According to r2SCAN, LuTl3 [Pm-3m] (wavelength: 633, thickness: 10) has a minimum plasma energy over polarizations of 6.96 eV, a reflectance (633 nm) of 80 %, a −ε′/ε″ (633 nm) of 1.42, a CIELAB L* of 89, a colour coordinate a* of 1 and a b* of 7. At the r2SCAN level, LuIrGe [Pnma] (wavelength: 633, thickness: 10) shows a minimum plasma energy over polarizations of 1.99 eV, a reflectance (633 nm) of 43 %, a −ε′/ε″ (633 nm) of 0.00, a CIELAB L* of 71, a colour coordinate a* of 0.00 and a b* of 0.00. According to r2SCAN, YCo3Zn2 [P6/mmm] (wavelength: 633, thickness: 10) has a minimum plasma energy over polarizations of 3.43 eV, a ratio of the second-largest to the largest principal plasma energy of 0.58, a reflectance (633 nm) of 57 %, a −ε′/ε″ (633 nm) of 0.19, a CIELAB L* of 80 and a colour coordinate a* of 0.00.